Computed values

At the r2SCAN+U level, FeGeO3 (space group #15) shows a bulk-to-shear modulus ratio of 2.98, a vl of 5.68 km s⁻¹, a transverse sound velocity of 2.73 km s⁻¹, a vm of 3.07 km s⁻¹, a Debye temperature θD of 396 K and a lower limit of lattice thermal conductivity of 1.2 W/(m·K).
At the r²SCAN level, NiRu2Ga3 (space group #65) shows an elastic constant C11 of 348 GPa, an elastic constant C12 of 143 GPa, an elastic constant C13 of 162 GPa, an elastic constant C22 of 311 GPa, an elastic constant C23 of 134 GPa and an elastic constant C33 of 325 GPa.
At the r²SCAN level, Pt19Ge12 (space group #5) shows a ΔHf of -0.34 eV per atom.
At the r²SCAN level, Co4Ni2Pd3 (space group #12) shows a principal EFG component Vzz at the Ni site of 1.22 ×10²¹ V/m², an EFG asymmetry parameter η at the Ni site of 0.23, an abs(CQ) for Ni of 4.79 MHz and a Ni NQR frequency ν_NQR (highest line) of 2.42 MHz.
At the r²SCAN level, TbAl3 (space group R-3m) shows a 450 nm reflectance of 63 %, a 550 nm reflectance of 59 %, a 633 nm reflectance of 57 % and a 650 nm reflectance of 58 %.
At the r²SCAN level, the 193Ir Mössbauer parameters of MoNi8Ir2 (space group #2) shows an Ir isomer shift δ (vs. Ir metal) of 1.09 mm/s.
According to r²SCAN, NaAgC2 (space group #123) has an elastic constant C11 of 44.3 GPa, an elastic constant C12 of 13.9 GPa, an elastic constant C13 of 4.2 GPa, an elastic constant C33 of 373 GPa, an elastic constant C44 of 3.3 GPa and an elastic constant C66 of 15.6 GPa.
According to r2SCAN+rVV10, C12H10N2 (space group #7) has a VB1–VB2 splitting of 0.00 eV.
According to r²SCAN, MgPtAl4 (space group Cmcm) has a volume of 17.6 Å³/atom.
At the r2SCAN+U level, BaDy2NiO5 (space group #71) shows an elastic constant C44 of 61.7 GPa, an elastic constant C55 of 103 GPa and an elastic constant C66 of 47.3 GPa.
At the r2SCAN+U shifted to the HSE06 gap level, BaCeO2Cl (space group #99) shows a calculated energy difference ΔE (absorption onset minus band gap) of 0.60 eV, a direct-transition absorption onset at α = 10 × 10⁴ cm⁻¹ of 6.39 eV, a coefficient of direct absorption for 589 nm light of 0.00 per μm and a limiting efficiency of a 0.5-micrometre-thick solar cell based on the direct absorption spectrum of 3.7 %.
According to r2SCAN+rVV10, Li2Y2PaSe6 (space group C2/m) has a net spin moment of 0.09 Bohr magnetons per atom.
At the r2SCAN+rVV10 level, BSeCl (space group #12) shows a hole effective mass along the b axis of 0.45 m_0, a mh* (11° from c) of 3.0 m_0 and a mh at 11° to the (100) plane normal of 8.0 m_0.
At the r²SCAN level, Hf3CuGa3 (space group #12) shows a nearest-neighbour bond length d(Cu–Ga) of 2.36 Å, a shortest Ga–Ga bond length of 2.48 Å and a nearest-neighbour bond length d(Hf–Ga) of 2.74 Å.
At the r2SCAN+rVV10 level, K2AsP2 (space group #69) shows an electron occupation of the 3p subshell per phosphorus atom of 3.8 and an occupied P 3p band center relative to the valence band maximum of -3.45 eV.
According to r²SCAN, Tl2Mn2CrS6 (space group #12) has a nearest-neighbour bond length d(Mn–S) of 2.40 Å, a nearest-neighbour bond length d(Cr–S) of 2.42 Å and a nearest-neighbour bond length d(Tl–S) of 3.14 Å.